At the r2SCAN+rVV10 level, a free-standing (110) film of 6 cation layers cut from rutile (P42/mnm) TiO2 (2×1 cell, bare, doped with 1 Al for Ti and 1 F for O per 38 Å² cell, dopants in the second cation layer) (remark: not checked against measurements) shows an avg. effective CN of Al of 5.9, an avg. bond length (Al) of 1.921 Å, an average atoms-in-molecules (AIM) charge on aluminum of 2.53 e, an average cation coordination of F of 3, an avg. bond length (F) of 2.140 Å and an average atoms-in-molecules (AIM) charge on fluorine of -0.79 e.